Computed values

Mn2S4Ti [No. 8]; DFT-PBEsol; longitudinal sound speed in the polycrystalline material: 6.470 km/s; v_t (polycrystal): 4.035 km/s; Debye temperature from elastic constants: 548.4 K
CuGa3Sc2(11-20) surface [No. 156], 6.3 Å thick film; DFT-HSE06; density of states within about 0.2 eV of the Fermi energy: 0.534 states/eV per atom
anti-CdCl2-type Cs2O(11-20) surface [No. 166], 10.3 Å thick film; DFT-PBEsol; EA: 1.44 eV [expt.: Cs2O (R-3m): electron affinity = 0.6 eV]
GeSi2Ti2V [No. 65], neutral Si vacancy (Vac_Si), 36-atom supercell; DFT-HSE06; density of states within about 0.4 eV of the Fermi energy: 0.456 states/eV per atom
Co2Ge2Pd(101) surface [No. 127], 8.8 Å thick film; DFT-HSE06; calculated energy band gap: 0.00 eV
Na3InSb2 [P21/c], Ge substituting for Sb (site 3 of 4), 1 in 16; r²SCAN+rVV10 (remark: doubtful); net spin magnetic moment per cell: 0.333 μ_B; largest single-site spin moment (m_max): 0.089 μ_B
MgPt2Si2 [No. 12], neutral C in an interstitial position (C_i), 30-atom supercell; DFT-r2SCAN; maximum atomic displacement in the host lattice: 0.512 angstrom
Ag2O3(110) surface [No. 43], 12.1 Å thick film; DFT-HSE06; EA: 6.14 eV
Co3Ni3Cu4 [P3m1], Ir substituting for Co (next to 9 Co and 3 Cu), 16.7% Ir; r²SCAN+rVV10; density of states within about 0.4 eV of the Fermi energy: 0.733 states/eV per atom; spin polarisation near the Fermi level: -51.47 %; net spin magnetic moment per cell: 13.08 μ_B; largest single-site spin moment (m_max): 1.996 μ_B
NbSi4Ta5 [No. 83]; DFT-r2SCAN; bulk elastic modulus: 221 GPa
Hf2Au8Zn [Immm], (010) surface, 9.8 Å film; DFT-HSE06 (remark: doubtful: it includes the strain energy of another functional's geometry); surface energy γ: 1.25 J m-2
InRh2U2(100) surface [No. 127], 3.8 Å thick film; BEEF-vdW (remark: doubtful: it includes the strain energy of another functional's geometry); surface energy γ: 1.49 J m-2
C5Hf4Mo [No. 166]; DFT-r2SCAN (remark: doubtful: the cell's symmetry or starting geometry may have kept it from a lower structure); a: 3.237 angstrom; lattice parameter c: 39.64 angstrom
CoFe7 [No. 123]; PBEsol+DMFT; largest persistent d-electron local moment in the paramagnet: 1.835 μ_B; maximum short-time (τ = 0) d-shell moment: 2.364 μ_B
ReSiTa [No. 157], substitutional Nb impurity at the Ta site (NbTa), 1 out of 9; optB86b-vdW; density of states within about 0.4 eV of the Fermi energy: 0.581 states/eV per atom
CaF4Mg [No. 15]; DFT (LDA); calculated lowest direct band-gap energy E_dir: 6.641 eV